{"compound": "4H-carborundum", "system": "Cu_Si defect, 4H polytype, hexagonal (h) Si site, charge -2, 1 unpaired electron, no free-carrier scattering, 1e20 defects/cm³", "method": "r²SCAN + T-matrix and Boltzmann transport", "remark": "this method missed its lab check on dopants that give free carriers; the defect's scattering is probably a little low; leaves out scattering by the defect's spin or reorientation; rough, as its electronic state depends on the k-points; sensitive to a small gap between the defect's levels", "phonon thermal conductivity normal to the c-axis at 300 K [W/(m·K)]": 163, "phonon thermal conductivity parallel to the c-axis at T = 300 K [W/(m·K)]": 148}